Computed values

crystal & space group & system & functional & remark & result \\
\hline
rhombohedral Bi₂TeS₂ & R3m & - & r2SCAN, static, by perturbation theory & - & static SHG d_max (parallel polarizations) 382.77 pm/V; powder-averaged static SHG coefficient 257.63 pm/V \\
Pd2InSe3 & P-3m1 & (0001) surface & r2SCAN & - & work function φ 4.74 eV \\
orthorhombic Ba₂InPb & Amm2 & - & r2SCAN+rVV10 & - & formation enthalpy -0.69 eV atom⁻¹ \\
tetragonal Ta₃B₂ & P4/mbm & - & the bands' velocities (r2SCAN, with PBEsol's spin-orbit correction) & - & Drude plasma frequency calculated with r2SCAN 4.57 eV \\
β-yttrium disilicate & - & - & PBE0 & - & calculated energy gap 7.37 eV \\
tetragonal HfCuSiAs & P4/nmm & (103) facet & r2SCAN & - & work function φ 4.33 eV \\
Ag2VO2(PO4) & C2/m & - & the Bethe-Salpeter equation for an X-ray absorption spectrum (on r2SCAN's bands) & at one of O's 5 sites & O K-edge XANES first-peak cross section (BSE) 0.59 Mb \\
MnAu4 & I4/m & (110) surface & r2SCAN & - & surface energy γ 1.20 J m-2 \\
monoclinic Ba₄Sn₂Bi₅ & P2/m & - & r2SCAN & - & principal plasma energy ratio ħω_p,mid/ħω_p,max 0.92; solar absorptance of a flat surface 49 %; T_vis (daylight, 10 nm thick film) 37 %; localized surface plasmon resonance quality factor −ε_1/ε_2 at 633 nm 0.04; R(633 nm) 48 %; absolute reflectance anisotropy between polarizations at 633 nm 32 points \\
1T-rhodium ditelluride & P3̄m1 & gap: HSE06, wavelength: 276, period: 111, width: 33, height: 167 & r2SCAN+D4, with independent particles & - & index of refraction of the film at 276 nm 1.87; extinction coefficient κ of the film at a wavelength of 276 nm 2.16 \\
tetragonal ZrNbAg & P4/nmm & - & phonons alone in r2SCAN, at 300 K & - & electron mean free path λ at 300 K (r2SCAN, with any SOC correction) 4.1 nm; phonon-limited electrical resistivity at 300 K 28.07 uOhm cm \\
Rh3CuZn4 & I4/mmm & - & phonons alone in r2SCAN, at 300 K & - & electron mean free path λ at 300 K (r2SCAN, with any SOC correction) 26.6 nm; resistivity due to phonon scattering at 300 K, calculated with the r2SCAN functional and any correction for spin-orbit interaction 5.17 uOhm cm \\
triclinic Sr₅Mo₂N₇ & P1̄ & (101) facet & r2SCAN+rVV10 & - & surface energy γ 1.00 J m-2 \\
tetragonal Zn₃BeSe₄ & I4̄2m & - & evGW0 from r2SCAN & - & smallest direct gap from eigenvalue self-consistent GW0 3.55 eV \\
Sc6AsS5 & C2/m & (131) surface & r2SCAN & - & surface energy γ 0.65 J m-2 \\
rhombohedral ZnMnSn₂O₆ & R3 & - & r2SCAN+U & - & calculated E_g^dir 1.21 eV; calculated E_gap with SO coupling 1.21 eV \\